First-principles data

HSE06-D3(BJ)//r²SCAN+rVV10 run on Si(100)-2×1 saturated with coadsorbed NH2 and H (one pair per dimer, all NH2 on one side of the row), reaction N-H* + GaMe3 → N-GaMe2* + CH4 (first ligand exchange), A_cell = 1.18 nm² (remark: not checked against measurements) finished: adsorption energy before reaction (negative if bound) = -1.04 eV, reaction energy (from the separated reactants to the separated products) = -1.45 eV, reaction energy (from the separated reactants to the adsorbed products, before desorption) = -1.65 eV, desorption energy of the gaseous product = 0.20 eV